Calculated properties

Q: What does DFT-PBEsol give for In1 N2 Y1 in Cmmm, orthorhombic?
A: The hole mass (harmonic mean over directions) is 0.493 m_e.